ZB GaAs, Ga–As defect pair (GaAs–AsGa), charge +1, spin 1/2, about Cs symmetry, nucleus: As with 4 Ga at 2.45 to 2.46 Å, 3.97 Å from the atom with the most spin, mean of 2 alike
functional: hybrid DFT (HSE06)
remark: probably depends on the cell's size; sensitive to the k-mesh; the isotropic part lacks core polarization; in a test radical the isotropic part was over 25% off the all-electron value
isotropic ⁷⁵As hyperfine coupling a: 4.75 MHz
axial ⁷⁵As hyperfine coupling b (A∥ = a + 2b): 8.74 MHz

diamond (C), C–As defect pair (C_i–As_C), charge +2, spin 1/2, about Cs symmetry, nucleus: As with 4 C at 1.78 to 1.82 Å, part of the defect, 2.35 Å from the atom with the most spin
functional: PBEsol on HSE06 geometries
remark: the isotropic part lacks core polarization; in a test radical the isotropic part was over 25% off the all-electron value
isotropic ⁷⁵As hyperfine coupling a: -13.3 MHz
axial ⁷⁵As hyperfine coupling b (A∥ = a + 2b): -1.53 MHz

α-GaN, Ca–As defect pair (CaGa–AsN), charge 0, spin 1/2, about C3v symmetry, nucleus: As with 3 Ga at 2.28 Å and 1 Ca at 2.63 Å, part of the defect and with the most spin
functional: DD-PBE0 on HSE06 geometries
remark: the isotropic part lacks core polarization
isotropic ⁷⁵As hyperfine coupling a: -19.9 MHz
axial ⁷⁵As hyperfine coupling b (A∥ = a + 2b): 229 MHz